Simulation summary

Within PBEsol, wurtzite SiGe (P63mc) (biaxially strained by +2.4% in the (10-10) plane) is found to have a volume per atom of 22.2 Å³/atom.
Na2HCl (R-3m) was studied in PBEsol, where its volume per atom equals 18.2 Å³/atom.